crystal & symmetry & case & method & remark & frequency of the lowest Γ-point optical mode (negative values denote imaginary frequencies) [cm⁻¹] \\
\hline
Mg2TlCd & F-43m & - & PET-MAD-S 1.6 (machine-learned potential) & - & 72.08 \\
3C-SiC & - & +1% (001) biaxial strain & EDIP (force field) & - & 1079 \\
Cu2TeSe & P-6m2 & -3% (0001) biaxial strain & MACE-MPA-0 (machine-learned potential) & doubtful: it relaxed to a cell whose proportions differ from the given one's by over 8% & 76.35 \\
delta-WN & P-6m2 & - & DFT (PBE) & - & 453.9 \\
MoRu & P-6m2 & -0.8% (0001) biaxial strain & DFT-LDA & - & 146.4 \\
SiSn & C2/c & - & GFN1-xTB (tight binding) & - & 19.07 \\
Co2Pd3Si10 & I4/mmm & - & SevenNet-l3i5 (machine-learned potential) & doubtful: it relaxed to a cell whose proportions differ from the given one's by over 8% & 30.83 \\
KVS2 & R3m & - & SevenNet-0 (machine-learned potential) & - & 101.0 \\
SrCdZnAs2 & P3m1 & - & r2SCAN+D4 & - & 62.94 \\
MoPtSi & F-43m & - & MACE-MPA-0 (machine-learned potential) & - & 218.5 \\
PdIn & Pm-3m & +3% biaxial strain in the (001) plane, other dimensions held & DFT (PBE) & - & 106.1 \\
TaW3 & Ama2 & - & PET-OMat-S (machine-learned potential) & - & 98.69 \\